First-principles data

Formula & Space group & System & Theory & Result \\
\hline
AcVO₃ & C2/c & (101̄) face & r2SCAN & surface energy γ 1.34 J/m² \\
Cs₂HfI₄Br₂ & P4₂/mnm & - & r²SCAN+rVV10 & modulus of rigidity (G) 7 GPa; Young's modulus (Y) 19 GPa \\